First-principles data

* Ca2CoIrO6 [P21/c], neutral O vacancy: r2SCAN meta-GGA change in total cell magnetization due to one vacancy 0.00 μ_B
* ordered Hf0.75Ti0.25O2 [I-42m], (001) surface: HSE06, as a correction to r2SCAN (remark: about 0.6 eV less on a face of like energy) HSE06 electron affinity 3.56 eV, ionization energy (HSE06) 8.80 eV
* Mg2LaPN4 [I-42m]: r2SCAN meta-GGA enthalpy of formation -1.21 eV atom⁻¹
* ordered Sn0.875Ge0.125O5S [P-1]: r2SCANh magnetic moment 0.00 μ_B/atom
* ordered In0.2Ga0.8Sb [R3m]: r2SCAN+rVV10 bulk elastic modulus 53 GPa
* Pt8Ge [I4/mmm]: r2SCAN meta-GGA bulk elastic modulus 255 GPa
* Pd6CoFe [P4/mmm]: r2SCAN meta-GGA enthalpy of formation -0.07 eV atom⁻¹
* Ga15RhGe4Sb8Te4 [Cm], (010) surface: r2SCAN meta-GGA surface energy σ 0.59 J/m2
* Hf6In2N [P-3m1]: r2SCAN meta-GGA (remark: the magnetic order is undecided) magnetic moment 0.14 μ_B/atom
* Pt2FeTa [I4/mmm], (112) surface: RPBE energy of adsorption of CO (GGA-RPBE) -1.314 eV
* MgAl(HPO4)(PO4)·2H2O [P21]: r2SCAN+rVV10 calculated bandgap energy 6.02 eV
* Cd3BiO6 [R-3]: r2SCAN meta-GGA shear modulus 34 GPa, elastic modulus (E) 94 GPa